Computed values

Compound	Symmetry	Case	Functional	Result
ordered In₀.₅Ga₀.₅Sb	P3m1	+5.4% shear deformation between [1-100] and [0001]	PBEsol	mean distance to the closest neighbouring atom 2.709 Å; shortest Ga–X distance (X in the first shell) 2.663 Å; maximum first-shell Ga–neighbour separation r_max 2.716 Å
ordered Ta₀.₅Nb₀.₅Te₂	P-6m2	(0001) biaxial strain, ε = +2%	optB88-vdW	calculated E_g 0.00 eV
Au10SnBi	C2	-0.8% uniaxial strain along [100]	PBE	average volume per atom 19.4 Å³ per atom
AlGaCuS₄	-	free-standing 2D crystal	optB88-vdW	D(E) averaged from about 0.2 eV below to about 0.2 eV above E_F 0.330 states/eV per atom